DFT results

Task: estimate the r²SCAN result for monoclinic Li$_8$SiSn (space group C2/m).
Answer: volumetric mass density 2.01 g cm⁻³, energy relative to the most stable decomposition products 26 meV per atom, atomisation energy per atom 2.35 eV atom⁻¹ and DOS(E$_F$) 0.18 per eV per atom